Computed values

We ran DFT-PBEsol on Si7Ge in P-43m (-2.4% biaxial strain in the (001) plane) and found that its volume is 19.8 Å³ per atom.
We ran DFT-r2SCAN on BAlN2 in P-4m2 (-1% biaxial strain in the (001) plane) (remark: doubtful) and found that its hole mass (harmonic mean over directions) is 0.714 m_e.
We ran DFT-PBEsol on PbZnTe2 in R-3m and found that its volume is 27.5 Å³ per atom.
We ran DFT-r2SCAN on titanium tungsten germanide (TiWGe) in P-62m (at 3 GPa) and found that its lattice constant a is 7.000 Å, its lattice constant c is 3.283 Å, its density is 10.88 g/cm³, its mean distance to the nearest neighbour is 2.582 Å, its shortest distance from W to its first shell of neighbours is 2.485 Å and its longest distance from W to its first shell of neighbours is 2.599 Å.
When manganese cobalt nitride (Mn2Co2N) in Cmmm is calculated with DFT-PBEsol, the density of states within about 0.2 eV of the Fermi level is 0.722 states/eV per atom and the largest spin moment on one atom is 2.363 μB.
When Ge7C in P3m1 is calculated with GFN1-xTB (tight binding), the density of states within about 0.2 eV of the Fermi level is 0.147 states/eV per atom.
We ran DFT-PBE on SnGeSi2O8 in Cmm2 (-3% biaxial strain in the (001) plane) and found that its theoretical smallest direct gap is 2.146 eV.
We ran rSCAN on ZrSi5C2Ge4 in Cm (remark: doubtful) and found that its density of states within about 0.4 eV of the Fermi level is 0.068 states/eV per atom.
We ran DFT-PBEsol on cesium palladium fluoride (Cs3PdF5) in P4/mbm and found that its theoretical smallest direct gap is 2.221 eV.
We ran SevenNet-0 (machine-learned potential) on SrPbO3 (strontium plumbate) in Pm-3m and found that its bulk modulus is 103 GPa.
When Se in Pm-3m (started as R-3m) is calculated with PBE+D3(BJ), the density of states within about 0.2 eV of the Fermi level is 0.477 states/eV per atom, the mean Fermi velocity is 16.38 10⁵ m/s and the energy relative to the Pm-3m structure is 0.00 meV/atom.
When CdZnS2 in R3m is calculated with DFT-PBEsol, the volume is 21.8 Å³ per atom.
We ran DFT-r2SCAN on tungsten molybdenum telluride (WMoTe4) in Pm and found that its density of states within about 0.4 eV of the Fermi level is 0.287 states/eV per atom.
When scandium gallium nitride (Sc2GaN3) in P-3m1 (-2.4% uniaxial strain along [11-20]) is calculated with DFT-PBEsol, the volume is 10.5 Å³ per atom.
We ran DFT-r2SCAN on SnGeSi4N8 in Pm and found that its volume is 11.6 Å³ per atom.
When yttrium scandium indium nitride (Y3Sc2InN6) in P3m1 (+1% biaxial strain in the (0001) plane) is calculated with PET-MAD-S 1.6 (machine-learned potential), the volume is 13.4 Å³ per atom.